compound  space group  functional  V/N [A^3/atom]
hexagonal Ca12Sb3(BO3)4As  No. 194  r2SCAN meta-GGA  18
cubic PbMg24Zn7O32  No. 221  r2SCAN meta-GGA  10